Simulation summary

r2SCAN meta-GGA run on ordered Mg₀.₅Cd₀.₅ (space group Pm3̄m) finished: mean ε2 of the transitions between bands from 800 to 2500 nm = 54.3, mean absorption of a small sphere in water from 700 to 1350 nm = 1.3 μm² per μm³, mean absorption of a small sphere in water from 400 to 700 nm = 6.8 μm² per μm³
r²SCAN+U run on K₂NiO₂ (space group I4/mmm) finished: computed band gap = 2.63 eV